Computed values

r2SCAN+rVV10 predicts that isopropanol adsorbed on amorphous SiO2 with 4.1 OH/nm² (lateral cell area: 1.45 nm²) (remark: one patch of a glass that a learned potential made; the slab has a lower form) has a change in the cell's dipole moment on adsorption (positive if its positive end points outward) of 0.11 e Å, a zero-point vibrational energy correction to E_ads of 0.06 eV and a harmonic entropy change of adsorption, ΔS_ads(250 °C, 1 bar) of -173 J/(mol K).